DFT results

Formula  Space group  Case  Method  Remark  Result
GeS₂  Fdd2, orthorhombic  +3% shear strain between [001] and [010]  r²SCAN  -  avg. NN distance rNN 2.226 angstrom; shortest bond length from S to its first coordination sphere 2.220 angstrom; longest S bond length in the first coordination shell 2.233 angstrom
ZnLaAg2  R-3m  on the lattice of MgLaAg2  PBEsol  -  avg. NN distance rNN 2.894 angstrom; ⟨dNN⟩ (Zn site, 6-fold coordination) 2.855 angstrom
SiSn  R3̄m, rhombohedral  +1% uniaxial strain along [0001], other dimensions held  r²SCAN  -  avg. NN distance rNN 2.564 angstrom; shortest bond length from Si to its first coordination sphere 2.520 angstrom; longest Si bond length in the first coordination shell 2.608 angstrom
Rb2ThPbSeS3  Pm  on the lattice of K2ThPbSeS3  r²SCAN  -  avg. NN distance rNN 2.931 angstrom; ⟨dNN⟩ (Rb site, 6-fold coordination) 3.303 angstrom
bismuth tin oxide (Bi₁₂SnO₂₀)  I23, cubic  -3.6% uniaxial strain along [111], other dimensions held  r²SCAN  -  avg. NN distance rNN 2.078 angstrom; shortest bond length from O to its first coordination sphere 1.954 angstrom; longest O bond length in the first coordination shell 2.246 angstrom
indium gallium aluminum phosphide (In₂GaAlP₄)  Pmm2, orthorhombic  on the lattice of In2GaAlAs4  r²SCAN  -  avg. NN distance rNN 2.531 angstrom; ⟨dNN⟩ (P site, 4-fold coordination) 2.552 angstrom
intermetallic PtPd₃  P6̄m2, hexagonal  on the lattice of PtAu3  r²SCAN  -  avg. NN distance rNN 2.847 angstrom; ⟨dNN⟩ (Pd site, 12-fold coordination) 2.884 angstrom
strontium sulfide (SrS₃)  Aea2, orthorhombic  on the lattice of BaS3  HSE06  -  avg. NN distance rNN 2.317 angstrom; ⟨dNN⟩ (Sr site, 9-fold coordination) 3.314 angstrom
Ta2Nb2CN  P3m1  +2% biaxial strain in the (0001) plane, other dimensions held  r²SCAN  -  avg. NN distance rNN 2.200 angstrom; shortest bond length from Ta to its first coordination sphere 2.180 angstrom; longest Ta bond length in the first coordination shell 2.206 angstrom
LaIrCuZn  R3m  on the lattice of SrIrCuZn  PBEsol  -  avg. NN distance rNN 2.629 angstrom; ⟨dNN⟩ (La site, 14-fold coordination) 3.374 angstrom
calcium cadmium selenide (CaCdSe₂)  P4/mmm, tetragonal  on the lattice of CaMgSe2  r²SCAN  -  avg. NN distance rNN 2.866 angstrom; ⟨dNN⟩ (Cd site, 6-fold coordination) 2.867 angstrom
intermetallic Nb₄Mn  I4/m, tetragonal  +3% biaxial strain in the (001) plane, other dimensions held  r²SCAN  -  avg. NN distance rNN 2.749 angstrom; shortest bond length from Nb to its first coordination sphere 2.749 angstrom; longest Nb bond length in the first coordination shell 3.451 angstrom
LiPdP  F-43m  on the lattice of CuPdP  r²SCAN  -  avg. NN distance rNN 2.417 angstrom; ⟨dNN⟩ (Li site, 4-fold coordination) 2.417 angstrom
Fr2CdH4  I4/mmm  +5.4% shear strain between [001] and [110]  HSE06  -  avg. NN distance rNN 2.350 angstrom; shortest bond length from H to its first coordination sphere 1.926 angstrom; longest H bond length in the first coordination shell 2.243 angstrom
potassium lithium thallium antimonide (KLiTlSb)  R3m, rhombohedral  on the lattice of RbLiTlSb  r²SCAN  -  avg. NN distance rNN 3.108 angstrom; ⟨dNN⟩ (K site, 11-fold coordination) 3.877 angstrom
sodium gold cobalt oxide (Na₂AuCoO₄)  Cm, monoclinic  +1.5% biaxial strain in the (100) plane, other dimensions held  HSE06  -  avg. NN distance rNN 1.987 angstrom; shortest bond length from Na to its first coordination sphere 2.347 angstrom; longest Na bond length in the first coordination shell 2.655 angstrom
gallium silicide (Ga₆Si₅)  R3̄c, rhombohedral  on the lattice of Al6Si5  r²SCAN  -  avg. NN distance rNN 2.459 angstrom; ⟨dNN⟩ (Ga site, 5-fold coordination) 2.573 angstrom
intermetallic MnFe₂Pt₃  P2/m, monoclinic  on the lattice of MnFe2Ni3  PBEsol  doubtful  avg. NN distance rNN 2.461 angstrom; ⟨dNN⟩ (Pt site, 12-fold coordination) 2.478 angstrom
rock-salt InP  -  -2.25% uniaxial strain along [111], other dimensions held  r²SCAN  -  avg. NN distance rNN 2.727 angstrom; shortest bond length from In to its first coordination sphere 2.727 angstrom; longest In bond length in the first coordination shell 2.727 angstrom
strontium calcium bismuth oxide (SrCaBi₄O₈)  Cm, monoclinic  +2.4% biaxial strain in the (100) plane, other dimensions held  r²SCAN+D3(BJ)  -  avg. NN distance rNN 2.108 angstrom; shortest bond length from O to its first coordination sphere 2.005 angstrom; longest O bond length in the first coordination shell 2.297 angstrom
intermetallic NbNi₂Mg  P4/mmm, tetragonal  on the lattice of NbNi2In  r²SCAN  -  avg. NN distance rNN 2.633 angstrom; ⟨dNN⟩ (Mg site, 14-fold coordination) 2.954 angstrom
Mo2VC2  R-3m  on the lattice of Ta2VC2  r²SCAN  -  avg. NN distance rNN 2.127 angstrom; ⟨dNN⟩ (Mo site, 3-fold coordination) 2.118 angstrom
TiZr2V  F-43m  on the lattice of TiNb2V  r²SCAN  -  avg. NN distance rNN 2.783 angstrom; ⟨dNN⟩ (Zr site, 8-fold coordination) 2.783 angstrom
baddeleyite O₂Ti  -  +4.5% shear strain between [100] and [010]  r²SCAN  -  avg. NN distance rNN 1.904 angstrom; shortest bond length from O to its first coordination sphere 1.843 angstrom; longest O bond length in the first coordination shell 2.269 angstrom
MgCd2S3  P-3m1  +4.5% biaxial strain in the (0001) plane, other dimensions held  r²SCAN  -  avg. NN distance rNN 2.756 angstrom; shortest bond length from Mg to its first coordination sphere 2.725 angstrom; longest Mg bond length in the first coordination shell 2.725 angstrom
Ca₄I₂STe  P2/m, monoclinic  on the lattice of Ba4TeSI2  r²SCAN  -  avg. NN distance rNN 3.185 angstrom; ⟨dNN⟩ (Ca site, 6-fold coordination) 3.443 angstrom
Br₂HgI₂Na₂  P1, triclinic  on the lattice of Ag2HgBr2I2  HSE06  -  avg. NN distance rNN 2.769 angstrom; ⟨dNN⟩ (Na site, 4-fold coordination) 3.048 angstrom
intermetallic VIr  P4/mmm, tetragonal  on the lattice of VNi  r²SCAN  -  avg. NN distance rNN 2.498 angstrom; ⟨dNN⟩ (Ir site, 12-fold coordination) 2.540 angstrom
BaZnAuGa2  Imm2  on the lattice of BaMgAuGa2  r²SCAN  -  avg. NN distance rNN 2.846 angstrom; ⟨dNN⟩ (Zn site, 4-fold coordination) 2.690 angstrom
NaYIn2Br6  R3  +1.8% shear strain between [0001] and [11-20]  r²SCAN  -  avg. NN distance rNN 2.903 angstrom; shortest bond length from Br to its first coordination sphere 2.777 angstrom; longest Br bond length in the first coordination shell 3.435 angstrom
ZnTe  P6422  +2.4% biaxial strain in the (11-20) plane, other dimensions held  HSE06  -  avg. NN distance rNN 2.736 angstrom; shortest bond length from Te to its first coordination sphere 2.731 angstrom; longest Te bond length in the first coordination shell 2.750 angstrom
stannite Cu2HgGeTe4  I-42m  on the lattice of Cu2HgSiTe4  r²SCAN  -  avg. NN distance rNN 2.592 angstrom; ⟨dNN⟩ (Ge site, 4-fold coordination) 2.623 angstrom